{"formula": "ordered AlAs0.5P0.5", "sg": "R3m, rhombohedral", "xc": "TASK", "mean electron effective mass [m_e]": 0.32}
{"formula": "CNb2Zn", "sg": "P63/mmc, hexagonal", "case": "(10-10) in-plane biaxial strain of +1%", "xc": "r2SCAN", "remark": "without LO-TO splitting", "highest zone-center phonon frequency [cm-1]": 653}